reaction MoO2I2(g) + 3/2 N2H4(g) → Mo(s) + 3/2 N2(g) + 2 H2O(g) + 2 HI(g) / ωB97M-V with measured sublimation enthalpies (remark: this method missed its lab check) / reaction enthalpy at 298 K: -2.38 eV